At the r2SCAN meta-GGA level, the (001) surface of orthorhombic CuZr₂Si₄ [Cmcm] (5.5 Å thick film) shows a surface energy of 1.90 J/m².